Q: What does anisotropic Eliashberg theory in r²SCAN give for strontium digermanide in I4₁/amd (spin-orbit: if heavy)?
A: The anisotropic Eliashberg Tc with the r2SCAN functional (incl. SOC correction, if any) is 6.8 K.

Task: estimate the r²SCAN+rVV10 result for NaBiSnB₁₂C₇N₁₂H₁₆ in P1.
Answer: formation energy per atom -0.8 eV/atom

Task: estimate the r²SCAN result for Zn3BeSi2O8 in R3.
Answer: shear modulus μ 48 GPa and Young's modulus E 131 GPa

Task: estimate the r²SCAN result for Ga2 Li1 Nb1 in P4/mmm.
Answer: shear modulus μ 78 GPa and Young's modulus E 190 GPa

Task: estimate the r²SCAN result for the (1 0 -1) facet of Co2 Fe6 Mn1 in C2/m.
Answer: work function φ 3.8 eV

Task: estimate the r²SCAN result for Cu1 La1 Te2 in I-42d.
Answer: formation energy per atom -1.0 eV/atom

Task: estimate the r²SCAN result for MnCo2Al3 in P4/mmm.
Answer: density ρ 5.84 g/cm^3, E_compound − E_competing phases 15 meV per atom, cohesive energy Ec 4.36 eV/atom and N(EF) 0.30 per eV per atom

Task: estimate the r²SCAN+rVV10 result for O3 Sb1 Sc1 in R-3.
Answer: density ρ 4.44 g/cm^3, E_compound − E_competing phases 52 meV per atom and cohesive energy Ec 5.74 eV/atom